[r2SCAN] hexagonal Hf4Al3 (space group P6/mmm, no. 191), (0001)-plane biaxial strain: +3%: volume per atom = 19.8 A^3/atom